According to r2SCAN+D4, a neutral P-site vacancy (next to 1 Ga and 3 In) in As3GaIn4P2 [P1, #1] (periodic cell with 30 atoms) (remark: doubtful) has a total magnetization of the cell of 0.500 μ_B and a largest on-site spin moment of 0.060 μ_B.
At the WC level, a Mn substitutional on Ag (site 1 of 2) in Ag2BeSe4Si [I-4, #82] (doped with 25% manganese) shows a total magnetization of the cell of 4.042 μ_B and a largest on-site spin moment of 3.814 μ_B.
At the DFT (PBEsol) level, a Cr substitutional on Sn in ordered chalcopyrite zinc tin phosphide (1 out of 8) shows a total magnetization of the cell of 2 μ_B and a largest on-site spin moment of 1.937 μ_B.
At the DFT (PBEsol) level, a Re substitutional on Si in silica [P6322, #182] (doped with 25% rhenium) shows a total magnetization of the cell of 1 μ_B.
According to SOGGA, an Al substitutional on Mn in MnNa2Se4Sn [I-4, #82] (1 out of 4) (remark: doubtful: it relaxed to a cell whose proportions differ from the given one's by over 8%) has a total magnetization of the cell of 4.252 μ_B and a largest on-site spin moment of 4.124 μ_B.
At the r2SCAN+rVV10 level, a Se substitutional on Ni in wolframite-type nickel molybdate (1 out of 4) (remark: not the ground state) shows a total magnetization of the cell of 4 μ_B and a largest on-site spin moment of 1.662 μ_B.
According to r2SCAN meta-GGA, a neutral Cu-site vacancy in C2CuRb [P42/mmc, #131] (periodic cell with 32 atoms) has a total magnetization of the cell of 1 μ_B and a largest on-site spin moment of 0.141 μ_B.
According to MVS, a neutral Nb self-interstitial in yttrium niobate [P2/c, #13] (periodic cell with 24 atoms) has a total magnetization of the cell of 1 μ_B and a largest on-site spin moment of 0.394 μ_B.
According to HSE06 hybrid DFT, a neutral O-site vacancy (next to 1 Cu and 1 Fe) in BaCu4FeLa4O13 [P4/m, #83] (periodic cell with 46 atoms) (remark: doubtful) has a total magnetization of the cell of 10 μ_B and a largest on-site spin moment of 4.139 μ_B.
According to BLYP, a Rb substitutional on K (6-fold site) in H6K3Re [Fm-3m, #225] (1 out of 12) has a total magnetization of the cell of 8 μ_B and a largest on-site spin moment of 1.772 μ_B.
At the PBEsol+SOC level, Fe substituting for Mg in Mg3N2 [Ia-3] (1 in 24) shows a total magnetization of the cell of 4.073 μ_B, a largest on-site spin moment of 3.208 μ_B and a maximum absolute site-resolved orbital moment m_orb of 0.092 μ_B.
According to r2SCAN+rVV10, neutral antisite P on the Br sublattice in BrPZn2 [I-42d, #122] (periodic cell with 32 atoms) (remark: doubtful: the moment doesn't fit the electron count, so bands are partly filled on this k-mesh) has a total magnetization of the cell of 0.667 μ_B and a largest on-site spin moment of 0.122 μ_B.
According to r2SCAN+D4, As substituting for Se (next to 4 Mg) in Mg2HgZn2Se5 [I-4m2] (1 in 25) has a total magnetization of the cell of 0.961 μ_B and a largest on-site spin moment of 0.287 μ_B.
At the rev-vdW-DF2 level, a Ni substitutional on Zn (site 1 of 3) in CdMg3O8Zn4 [C2, #5] (1 out of 8) shows a total magnetization of the cell of 2 μ_B and a largest on-site spin moment of 1.536 μ_B.
According to r2SCAN meta-GGA, In substituting for Si in GeSiO4 [I-4] (12.5% In) has a total magnetization of the cell of 1 μ_B and a largest on-site spin moment of 0.168 μ_B.
According to DFT (PBEsol), a Bi substitutional on S in chalcopyrite copper aluminum disulfide (1 out of 16) (remark: doubtful) has a total magnetization of the cell of 0.105 μ_B and a largest on-site spin moment of 0.021 μ_B.
At the r2SCAN meta-GGA level, an As substitutional on Se in AgK2Se4V [Fddd, #70] (1 out of 16) shows a total magnetization of the cell of 1 μ_B and a largest on-site spin moment of 0.314 μ_B.
According to r2SCAN+rVV10, a N substitutional on O (site 2 of 3) in kagome-staircase nickel orthovanadate (1 out of 16) has a total magnetization of the cell of 11 μ_B and a largest on-site spin moment of 1.626 μ_B.
At the r2SCAN meta-GGA level, a Mo substitutional on U in CaF8LiU [I-4, #82] (1 out of 4) shows a total magnetization of the cell of 4 μ_B and a largest on-site spin moment of 0.864 μ_B.
At the TM level, a Pb substitutional on In in GaIn3Mg2O8 [R-3m, #166] (1 out of 12) shows a total magnetization of the cell of 0.926 μ_B and a largest on-site spin moment of 0.217 μ_B.
According to vdW-DF2, a neutral Ni vacancy in CoFeNiO4 [Imma] (28-atom cell) (remark: doubtful: the moment doesn't fit the electron count, so bands are partly filled on this k-mesh) has a total magnetization of the cell of 13.87 μ_B and a largest on-site spin moment of 3.469 μ_B.
According to DFT (PBEsol), S substituting for Cl (site 2 of 3) in RbCl3 [P-1] (1 in 18) has a total magnetization of the cell of 1 μ_B and a largest on-site spin moment of 0.430 μ_B.
According to HLE17, Cl substituting for Si in SiN2 [Pa-3] (1 in 16) has a total magnetization of the cell of 0.994 μ_B and a largest on-site spin moment of 0.247 μ_B.
At the mTASK level, H substituting for O (site 2 of 3) in ZrMoO5 [C2/c] (1 in 20) shows a total magnetization of the cell of 0.998 μ_B and a largest on-site spin moment of 0.914 μ_B.
According to DFT (PBEsol), a Re substitutional on Ti in cubic Laves phase Co2Ti (doped with 12.5% rhenium) (remark: doubtful) has a total magnetization of the cell of 6.438 μ_B.
According to r2SCAN+D3(BJ), a Rh substitutional on Ru in FeSi-type ruthenium monosilicide (1 out of 16) (remark: doubtful: the moment doesn't fit the electron count, so bands are partly filled on this k-mesh) has a total magnetization of the cell of 0.589 μ_B and a largest on-site spin moment of 0.118 μ_B.
According to DFT (PBEsol), a neutral F-site vacancy in F3FrMn [Pm-3m, #221] (periodic cell with 30 atoms) has a total magnetization of the cell of 1 μ_B and a largest on-site spin moment of 4.348 μ_B.
According to r2SCAN meta-GGA, a Ni substitutional on Pt (site 3 of 3) in AuPt5 [P4/mmm, #123] (doped with 20% nickel) (remark: doubtful) has a total magnetization of the cell of 2.271 μ_B.
According to DFT (PBEsol), a neutral Ca vacancy in CaFeSbO5 [C2/c] (32-atom cell) has a total magnetization of the cell of 0.000 μ_B and a largest on-site spin moment of 3.521 μ_B.
According to DFT (PBEsol), a Cu substitutional on Sn in lanthanum stannate pyrochlore (1 out of 8) has a total magnetization of the cell of 1 μ_B and a largest on-site spin moment of 0.394 μ_B.
According to r2SCAN meta-GGA, a neutral In-site vacancy (site 3 of 6) in a sheet of Ga2In6Se7Te (periodic cell with 32 atoms) (remark: doubtful) has a total magnetization of the cell of 0.333 μ_B and a largest on-site spin moment of 0.059 μ_B.
According to rev-vdW-DF2, an Au substitutional on Sn in cotunnite-type stannous chloride (1 out of 8) has a total magnetization of the cell of 0.999 μ_B and a largest on-site spin moment of 0.405 μ_B.